monoclinic LaY₃Bi₈Ta₄O₂₈ (P2/m, #10) was studied in r2SCANh, where its bandgap calculated with spin–orbit coupling (SOC) equals 2.92 eV, its density ρ equals 8.39 g cm⁻³ and its signed distance to the hull of all other phases (positive above) equals 68 meV per atom.

Sc18Mo2O30(SO6) (P-3) was studied in r2SCANh, where its bandgap calculated with spin–orbit coupling (SOC) equals 3.30 eV, its density ρ equals 4.27 g cm⁻³ and its signed distance to the hull of all other phases (positive above) equals 68 meV per atom.

Within HSE06, monoclinic Pb₄Zr₃TiO₁₂ (PZT 75/25) (Pm, #6) is found to have a bandgap calculated with spin–orbit coupling (SOC) of 3.65 eV, a density ρ of 7.88 g cm⁻³ and a signed distance to the hull of all other phases (positive above) of 39 meV per atom.

Within HSE06, monoclinic NaTl₇S₈O₂₄F₈ (Cm, #8) is found to have a bandgap calculated with spin–orbit coupling (SOC) of 5.93 eV, a density ρ of 4.49 g cm⁻³ and a signed distance to the hull of all other phases (positive above) of 8 meV per atom.